| formula | symmetry | case | theory | distance between Zn and its 2 nearest O neighbours [Å] | Zn–O distance (3rd to 4th nearest O atoms) [Å] | Zn–O distance (5th to 6th nearest O atoms) [Å] |
|---|---|---|---|---|---|---|
| bixbyite In2O3 | Ia-3 | Zn on In's site, C2-symmetric In site, charge +3, 2 unpaired electrons | r²SCAN | 1.96 | 2.01 | 2.32 |